Calculated properties

With HSE06, we obtain for hexagonal Ir₃GaGe₂ (P6/mmm, hexagonal) a theoretical VBM–CBM gap of 0.00 eV.